Simulation summary

We ran DFT (PBEsol) on lithium magnesium germanate (Li₂MgGeO₄) (C2/m) and found that its formation energy from the elements is -2.19 eV per atom.
We ran r2SCAN meta-GGA on Ti₃NbAu₂C₂ (P3m1) and found that its cell volume per atom is 14.1 Å^3/atom.
When Li4AuH3 (R-3m) is calculated with r2SCAN meta-GGA, the energy width ΔE of the transparent range above the lowest plasmon resonance is 0.00 eV, the hyperbolic bandwidth is 1.86 eV, the chroma in the L*a*b* color space is 36, the L* colour parameter is 65, the a* value is 16 and the b* color value (+ yellow, − blue) is 32.
We ran r2SCAN meta-GGA on KPo₂ (Fd-3m) and found that its formation energy from the elements is -0.48 eV per atom.